Formula; Symmetry; Functional; Remark; Result
La2Si3O9; P6_3/m, no. 176; r²SCAN shifted to the HSE06 gap; -; "RI (long-wavelength limit) 1.69; high-frequency dielectric constant 2.84; RI at 589 nm 1.70; double refraction at long wavelengths 0.001; birefringence at a wavelength of 589 nm 0.001; Abbe value 60"
RuBi4I2; I4/m, no. 87; r²SCAN shifted to the HSE06 gap with spin–orbit coupling; -; "calculated onset energy in excess of the band gap E_g 0.08 eV; E_onset (direct absorption, α = 10/μm) 1.42 eV; α_dir(589 nm) 26 per μm; ideal PCE at 0.5 μm absorber thickness (direct transitions only) 29.5 %"
Hf5MoIn2; I4/mmm, no. 139; r²SCAN; -; "electric field gradient V_zz at Mo 10.4 ×10²¹ V/m²; EFG asymmetry (Mo) 0.02; Mo quadrupolar coupling constant C_Q (absolute value) 5.53 MHz; Mo NQR frequency ν_NQR (highest line) 1.66 MHz; electric field gradient V_zz at In -5.89 ×10²¹ V/m²; EFG asymmetry (In) 0.04"
Ag2ZrTe3; C2/m, no. 12; r²SCAN+rVV10; -; "5p-projected electron count per Te site in the occupied bands 4.5; tellurium 5p band centre (filled states only, valence band top at zero) -2.71 eV"
BaMnFeF7; P2_1/c, no. 14; HSE06; -; "max. abs. magnetic moment per Mn atom (within atomic spheres) 4.22 Bohr magnetons; max. abs. magnetic moment per Fe atom (within atomic spheres) 4.08 Bohr magnetons; max. abs. magnetic moment per F atom (within atomic spheres) 0.10 Bohr magnetons"
GaGeTe3; Cmc2_1, no. 36; r²SCAN+rVV10; elastically unstable; "second-order elastic constant C44 -0.6 GPa; second-order elastic constant C55 20.2 GPa; second-order elastic constant C66 3.7 GPa"
C18H14N2O4S; P-1, no. 2; r²SCAN; -; r2SCAN-calculated gap in the absence of spin-orbit effects 3.21 eV
Th2(BO4)(PO4); P2_1/c, no. 14; r²SCAN; -; "electron effective mass along b 20 m_0; electron effective mass m_e* at 4° to [101] 46 m_0"
Y2CoC; Immm, no. 71; r²SCAN+rVV10; -; "R at λ = 450 nm 41 %; R at λ = 550 nm 48 %; R at λ = 633 nm 49 %; R at λ = 650 nm 49 %"
Mn2FeF8; I-42m, no. 121; r²SCAN+U; -; "3d-projected electron count per Mn site in the occupied bands 4.9; occupied Mn 3d band center relative to the Fermi level -3.38 eV; 3d-projected electron count per Fe site in the occupied bands 5.6; occupied Fe 3d band center relative to the Fermi level -7.17 eV; 2p-projected electron count per F site in the occupied bands 5.7; occupied F 2p band center relative to the Fermi level -4.62 eV"
SrGeS2; Pm, no. 6; HSE06; -; "calculated E_g (direct) 1.41 eV; calculated electronic band gap E_g with SOC included 1.39 eV"
K2Sn(NH2)6; R-3, no. 148; r²SCAN shifted to the HSE06 gap; -; "E_onset (direct absorption, α = 1/μm) 4.18 eV; calculated onset energy in excess of the band gap E_g 0.34 eV; E_onset (direct absorption, α = 10/μm) 5.37 eV; α_dir(589 nm) 0.00 per μm; ideal PCE at 0.5 μm absorber thickness (direct transitions only) 0.0 %"
AuF3 (gold(III) fluoride); R-3c, no. 167; r²SCAN; -; "conduction-band density-of-states effective mass 2.6 m_0; N_c at 300 K 1e+20 per cm³; splitting between the lowest CB and the next like-spin CB 1.75 eV; m_h* 0.29 m_0; m_dh* 3.2 m_0; effective density of states in the valence band at 300 K 1.5e+20 per cm³"
Na2HfSnTe4; P2/m, no. 10; r²SCAN+rVV10; -; "absorption cross section per particle volume (C_abs/V) for a small sphere immersed in water, 400 to 700 nm 9.7 μm²/μm³; absorption cross section per particle volume (C_abs/V) for a small sphere immersed in water, 700 to 1350 nm 2.1 μm²/μm³"
K6RuF12; R-3; r²SCAN; -; E_f -2.5 eV/atom
RbMnBi; P4/nmm, no. 129; r²SCAN+rVV10; -; "4p-projected electron count per Rb site in the occupied bands 6.0; rubidium 4p band centre (filled states only, valence band top at zero) -12.25 eV; 3d-projected electron count per Mn site in the occupied bands 5.4; manganese 3d band centre (filled states only, valence band top at zero) -3.33 eV; 6s-projected electron count per Bi site in the occupied bands 1.8; bismuth 6s band centre (filled states only, valence band top at zero) -10.35 eV"